Calculated properties

| formula | symmetry | system | method | remark | result |
|---|---|---|---|---|---|
| clean m-HfO2(-111) | - | I atom (in I3Si; bonded to Si) of reacted SiI4 (split into I3Si (on Hf and O) and I (on Hf)), coverage 0.76 per nm² | HSE06 ΔSCF on r2SCAN+rVV10 geometries | its lab check passed, but had no case like this; other products may be lower | I 3d5/2 binding energy (referenced to the vacuum level of the adsorbate-free surface, calibrated to one measured line) 625.96 eV |
| regular Si-N bond near the nitridated SiO2/4H-SiC interface on either polar face of 4H-SiC | - | 1.2 Å into the 4H-SiC from interface 2, the C face, (000-1), of 4H-SiC against nitrided SiO2, total charge 0, reaction: Si-N + H2 → Si-H + H-N | r2SCAN meta-GGA | one path at one site in one model; not checked against measurements | initial-state energy relative to the isolated neutral site and gas-phase H2 0.30 eV; saddle-point energy relative to the neutral site and H2 at infinite separation 2.10 eV; EFS relative to neutral site + H2(g) 1.41 eV |
| freestanding (10-10)-oriented film of wurtzite AlN (P63mc, 6 cation layers thick) | - | 3×2 cell, bare, doped with 1 Lu for Al per 92 Å² cell, dopants in the outermost cation layer | r2SCAN+rVV10 | not checked against measurements | mean bond-vector displacement upon doping in cation plane 1 from the face nearest the dopants 0.09 Å; mean bond-vector displacement upon doping in cation plane 2 from the face nearest the dopants 0.02 Å; mean bond-vector displacement upon doping in cation plane 3 from the face nearest the dopants 0.00 Å; mean bond-vector displacement upon doping in cation plane 4 from the face nearest the dopants 0.00 Å; mean bond-vector displacement upon doping in cation plane 5 from the face nearest the dopants 0.00 Å; mean bond-vector displacement upon doping in cation plane 6 from the face nearest the dopants 0.00 Å |
| amorphous AlF3 | - | ligand transfer F* + Sn(acac)2 → acac* + SnF(acac), which hands acac to a top Al atom (originally bonded to 5 F), 1.39 nm² cell | RPBE//r2SCAN+rVV10 | not checked against measurements; one site of one small amorphous model | ΔE_min of the bound states found relative to the separated reactants -1.32 eV; ΔE from the most strongly bound state found to the isolated products 0.95 eV |
| B substituting for Si at the coincidence interface of tetragonal MoSi2(110) with N-terminated WC-type TaN(0001) | - | most stable site, one solute atom per 0.71 nm², matched at 4:9 surface cells, rotated by 0.1°, TaN strained by 2.8% and 2.5% | r2SCAN meta-GGA | an idealized interface, with no sites tried inside the TaN | nearest N neighbour distance from the B solute 1.35 Å; QTAIM charge of the B solute 0.85 e; B solute Voronoi volume 15.0 Å3 |
| transition state of the gas-phase protolysis MoH2(EtCp)2 + CH3OH → MoH(CH3O)(EtCp)2 + H2 | - | singlet path | ωB97X-D3(BJ) | - | imaginary-mode wavenumber (magnitude) 1050 cm-1; Mo–H distance for the extra bond between the two reactants 2.41 Å; Mo-H MBO (additional reactant–reactant bond) 0.15; Hirshfeld fragment charge (first reactant) 0.34 e |
| alpha-quartz SiO2 | - | Hf–Mg complex (Hf_Si–Mg_Si), in its lowest form at each charge | HSE06 hybrid DFT | the pair may not be bound; not checked against measurements | (-1/-2) charge transition level above the VBM 3.55 eV |
| AlRh | Pm-3m, cubic | P interstitial (P_i), most stable site, P next to 2 Al and 4 Rh, P taken from P2 gas | r2SCAN+rVV10 on rescaled r2SCAN geometries | not checked against measurements; the small cell strains the interstitial, raising its energy | solution energy E_sol excluding zero-point energy 4.84 eV; solution energy including r2SCAN zero-point energy 4.90 eV |
| GaSb | F-43m | in tension along [100], other stresses relaxed | r2SCAN meta-GGA | - | frequency of the softest non-translational phonon mode in a small supercell under 25% tensile strain (negative values denote imaginary modes) 1.24 THz |
| initially pristine α-Al2O3(1-102) after substitution of 2 Cl for each of 0.8 O atoms per nm² | - | 1.22 nm² cell | r2SCAN+rVV10 | - | ΔE_vac vs. the unmodified surface (referenced to the potential deep in the slab) 0.84 eV |
| substitutional N on an O site near the amorphous Al2O3/amorphous InGaZnO4 interface | - | 1.8 Å into the amorphous InGaZnO4 from interface 2, at a site bonded to 2 In + 2 Zn | HSE06 hybrid DFT | one site in one model; a metastable level; this method missed its lab check; includes rebonding | vertical transition level relative to the a-InGaZnO4 valence band maximum, q = 0 → +1 0.20 eV; Franck-Condon relaxation energy in charge state +1 after the vertical transition from 0 1.40 eV; configuration coordinate displacement ΔQ for the +1/0 transition 11.9 amu^½ Å |
| Si(111), with one OH on each top Si atom | - | reaction O-H* + HfCl4 → O-HfCl3* + HCl (first ligand exchange), 1.15 nm² cell | transition-state theory on HSE06-D3(BJ)//r2SCAN+rVV10 | r2SCAN+rVV10 missed its lab check on barriers | log10 of the rate constant in s⁻¹ from the adsorbed state at 100 °C 8.9; log10 of the rate constant in s⁻¹ from the adsorbed state at 200 °C 9.6; log10 of the rate constant in s⁻¹ from the adsorbed state at 300 °C 10.0; log10 of the rate constant in s⁻¹ from the adsorbed state at 400 °C 10.3 |